Calculated properties

formula & symmetry & case & method & electron effective mass [m_e] \\
\hline
ordered In0.2Sc0.8N & R3m & - & PBE & 0.34 \\
K3NaS2O8 & P-3m1 & +1.2% biaxial strain in the (10-10) plane & optB88-vdW & 0.51 \\
HgNBr & P21/c & at p = 4 GPa & PBE & 0.28 \\
Mg2CdHgTe4 & Cm & biaxially strained by +1% in the (010) plane & GLLB-SC & 0.14 \\